Calculated properties

Task: estimate the DFT-PBEsol result for ordered Sn0.5Ge0.5S2 in I-4 ((100) in-plane biaxial strain of +4.5%).
Answer: elastic strain energy 12.83 meV/atom and average in-plane normal stress (+ tensile, − compressive) 1.671 GPa

Q: What does r²SCAN+D3(BJ)-ATM give for TiAu4 in I4/m (+0.8% biaxial strain in the (110) plane)?
A: The elastic strain energy is 1.259 meV/atom and the average in-plane normal stress (+ tensile, − compressive) is 1.476 GPa.

Task: estimate the PET-OMat-S (machine-learned potential) result for cubic diamond (C) (under uniaxial strain of -1.5% in the [110] direction).
Answer: elastic strain energy 4.675 meV/atom and uniaxial tensile stress (negative in compression) -17.44 GPa

Q: What does DFT (r2SCAN) give for GaAl2NP2 in P3m1 ((0001) in-plane biaxial strain of -0.5%)?
A: The elastic strain energy is 0.633 meV/atom and the average in-plane normal stress (+ tensile, − compressive) is -1.137 GPa.